Calculated properties

| Compound | Space group | Functional | Result |
|---|---|---|---|
| tetragonal Rh3Nb2Ta | P4/mmm | r2SCAN | number of 5d electrons per tantalum atom in filled states 3.8; occupied Ta 5d band center relative to the Fermi level -2.74 eV; number of 4d electrons per niobium atom in filled states 4.1; occupied Nb 4d band center relative to the Fermi level -2.43 eV; number of 4d electrons per rhodium atom in filled states 8.2; occupied Rh 4d band center relative to the Fermi level -3.04 eV |
| Ti2Nb5Mo | I4/mmm | r2SCAN | number of 3d electrons per titanium atom in filled states 2.8; occupied Ti 3d band center relative to the Fermi level -1.16 eV; number of 4d electrons per niobium atom in filled states 4.3; occupied Nb 4d band center relative to the Fermi level -1.75 eV; number of 4d electrons per molybdenum atom in filled states 5.3; occupied Mo 4d band center relative to the Fermi level -1.99 eV |